We ran vdW-DF on ordered WReS2Te0.5Se1.5 [Pm] (remark: doubtful: it includes the strain energy of another functional's geometry) and found that its excess enthalpy over a mechanical mixture of Pm WReS2Se2 and Pm WReS2Te2 is 2.547 meV/atom.